First-principles data

Q: What does RPBE-D3//r2SCAN+rVV10 give for SiH3(NiPr2) on dehydrated amorphous SiO2 with strained, exposed Si and 1.4 free OH/nm² (coverage 0.69 per nm², intact) (remark: the same calculation in r2SCAN+rVV10 missed its lab check; one small patch, and a learned potential made the glass; the surface is metastable, as it has a lower form; at best metastable, as a reacted form is lower in r2SCAN+rVV10)?
A: The adsorption energy (negative if bound) is -1.31 eV.

Task: estimate the HSE06-D3//r2SCAN+rVV10 result for tricarbonyl(2,3-dimethylbutadiene)ruthenium adsorbed on amorphous Al2O3 with 7.2 OH per nm² (coverage 0.90 per nm², intact) (remark: not checked against measurements; one small patch, and a learned potential made the glass; the surface is metastable, as it has a lower form).
Answer: adsorption energy (negative if bound) -1.04 eV

Q: What does HSE06-D3//r2SCAN+rVV10 give for acetone adsorbed on Si(100)-(2×1), with one OH and one H on each dimer, and every OH on the same side of the row (coverage 0.85 per nm², intact) (remark: not checked against measurements; at best metastable, as a reacted form is lower in r2SCAN+rVV10)?
A: The adsorption energy (negative if bound) is -0.72 eV.